DFT results

## inverse perovskite lithium strontium hydride, element: H, temperature: 600, vacancies: 2
PET-MAD, by classical dynamics results
log₁₀ of the hydrogen self-diffusion coefficient (or its upper limit) from molecular dynamics with a universal machine-learning potential at 600 K with 2% of H sites vacant: -6.31 cm²/s
log₁₀ H-ion conductivity (or upper bound) at 600 K with 2% H vacancies from MD with a universal interatomic potential: -1.07 S/cm
activation energy for H diffusion with 2% H vacancies from MD with a universal potential: 0.33 eV

## Sr2CaH6 (space group P-62m), element: H, temperature: 600, vacancies: 2
PET-MAD, by classical dynamics results
log₁₀ of the hydrogen self-diffusion coefficient (or its upper limit) from molecular dynamics with a universal machine-learning potential at 600 K with 2% of H sites vacant: -6.54 cm²/s
log₁₀ H-ion conductivity (or upper bound) at 600 K with 2% H vacancies from MD with a universal interatomic potential: -1.39 S/cm
activation energy for H diffusion with 2% H vacancies from MD with a universal potential: 0.43 eV

## BaCaH4 (space group Pmc21), element: H, temperature: 600, vacancies: 2
PET-MAD, by classical dynamics results
remark: an upper limit
log₁₀ of the hydrogen self-diffusion coefficient (or its upper limit) from molecular dynamics with a universal machine-learning potential at 600 K with 2% of H sites vacant: -5.79 cm²/s
log₁₀ H-ion conductivity (or upper bound) at 600 K with 2% H vacancies from MD with a universal interatomic potential: -0.38 S/cm

## tetragonal SrAcH5 (space group I41md), element: H, temperature: 600, vacancies: 2
PET-MAD, by classical dynamics results
log₁₀ of the hydrogen self-diffusion coefficient (or its upper limit) from molecular dynamics with a universal machine-learning potential at 600 K with 2% of H sites vacant: -5.29 cm²/s
log₁₀ H-ion conductivity (or upper bound) at 600 K with 2% H vacancies from MD with a universal interatomic potential: 0.00 S/cm
activation energy for H diffusion with 2% H vacancies from MD with a universal potential: 0.29 eV